Simulation summary

lithium hafnate (100) in C2/m, 4.7 Å film by LDA -> mean distance to the nearest neighbour 2.066 Å, distance between the film's outermost nuclei 2.705 Å, shortest distance between two atoms 2.066 Å
HfMoCN in P3m1, (11-20) surface, 8.9 Å film by PBEsol -> mean distance to the nearest neighbour 2.104 Å, distance between the film's outermost nuclei 7.597 Å, shortest distance between two atoms 1.983 Å
WZrC₂ (11-20) in P-6m2, 7.7 Å film by PBEsol -> mean distance to the nearest neighbour 2.124 Å, distance between the film's outermost nuclei 6.402 Å, shortest distance between two atoms 2.021 Å
cubic lithium sulfide (110), 10.1 Å film by PBE -> mean distance to the nearest neighbour 2.419 Å, distance between the film's outermost nuclei 7.980 Å, shortest distance between two atoms 2.387 Å
ZnCdMg₂O₄ (110) in P4mm, 11.0 Å film by PBEsol -> mean distance to the nearest neighbour 2.097 Å, distance between the film's outermost nuclei 9.305 Å, shortest distance between two atoms 2.006 Å
VSSe in P6₃mc, free-standing 2D crystal, 2 layers by PBE+D3(BJ) -> mean distance to the nearest neighbour 2.393 Å, height between the outermost atoms 9.122 Å, mean spacing of the layers 6.028 Å
IrRu₂ (0001) in P-3m1, 19.7 Å film by PBEsol -> mean distance to the nearest neighbour 2.638 Å, distance between the film's outermost nuclei 17.43 Å, shortest distance between two atoms 2.633 Å
ordered NiGe₀.₅Si₀.₅ (100) in Pmn2₁, 5.0 Å film by PBEsol -> mean distance to the nearest neighbour 2.266 Å, distance between the film's outermost nuclei 3.332 Å, shortest distance between two atoms 2.228 Å
In₂Pd (010) in I4/mmm, 5.5 Å film by r2SCAN -> mean distance to the nearest neighbour 2.865 Å, distance between the film's outermost nuclei 3.919 Å, shortest distance between two atoms 2.787 Å
Cu₅Ni (100) in C2/m, 11.4 Å film by PBE -> mean distance to the nearest neighbour 2.506 Å, distance between the film's outermost nuclei 10.07 Å, shortest distance between two atoms 2.475 Å
MoVN₂ (11-20) in P-6m2, 8.5 Å film by PBEsol -> mean distance to the nearest neighbour 2.002 Å, distance between the film's outermost nuclei 7.086 Å, shortest distance between two atoms 1.893 Å
NbTaSc₂O₈ (001) in Immm, 6.8 Å film by PBEsol -> mean distance to the nearest neighbour 1.956 Å, distance between the film's outermost nuclei 6.174 Å, shortest distance between two atoms 1.874 Å
W2S3Se in Cm, sheet, 2 layers by PBE+D3(BJ) -> mean distance to the nearest neighbour 2.428 Å, height between the outermost atoms 9.470 Å, mean spacing of the layers 6.160 Å
NiRu (10-10) in R-3m, 4.5 Å film by PBE -> mean distance to the nearest neighbour 2.469 Å, distance between the film's outermost nuclei 3.503 Å, shortest distance between two atoms 2.399 Å
IrTiO₄ (010) in Cmmm, 9.7 Å film by PBEsol -> mean distance to the nearest neighbour 1.925 Å, distance between the film's outermost nuclei 8.929 Å, shortest distance between two atoms 1.813 Å
β-silicon nitride (0001), 4.4 Å film by r2SCAN -> mean distance to the nearest neighbour 1.661 Å, distance between the film's outermost nuclei 3.580 Å, shortest distance between two atoms 1.603 Å
BiSbSeTe₂ (010) in Cm, 8.5 Å film by PBEsol -> mean distance to the nearest neighbour 2.760 Å, distance between the film's outermost nuclei 6.546 Å, shortest distance between two atoms 2.605 Å
Fe2Ni in I4/mmm, (110) surface, 3.5 Å film by PBEsol -> mean distance to the nearest neighbour 2.382 Å, distance between the film's outermost nuclei 1.660 Å, shortest distance between two atoms 2.356 Å
Ti4Al2CN in P-3m1, (10-10) surface, 10.4 Å film by PBEsol -> mean distance to the nearest neighbour 2.226 Å, distance between the film's outermost nuclei 9.208 Å, shortest distance between two atoms 2.002 Å
PtSeS, sheet by PBEsol -> mean distance to the nearest neighbour 2.414 Å, height between the outermost atoms 2.751 Å, lattice constant a 3.608 Å, lattice constant b 6.253 Å, mean distance from S to its 3 nearest neighbours 2.381 Å, mean distance from Se to its 3 nearest neighbours 2.497 Å
Al₂CdPt (10-10) in P-3m1, 3.6 Å film by PBEsol -> mean distance to the nearest neighbour 2.515 Å, distance between the film's outermost nuclei 2.691 Å, shortest distance between two atoms 2.453 Å
NaSbSeTe in Pmn21, sheet, 1 layer by PBE+D3(BJ) -> mean distance to the nearest neighbour 2.756 Å, height between the outermost atoms 9.515 Å, lattice constant a 4.233 Å, lattice constant b 4.267 Å
cristobalite-type germanium dioxide (100) in P4₁2₁2, 7.4 Å film by PBEsol -> mean distance to the nearest neighbour 1.749 Å, distance between the film's outermost nuclei 4.894 Å, shortest distance between two atoms 1.739 Å
VTaP₂ (010) in Imm2, 4.9 Å film by PBE -> mean distance to the nearest neighbour 2.392 Å, distance between the film's outermost nuclei 3.396 Å, shortest distance between two atoms 2.326 Å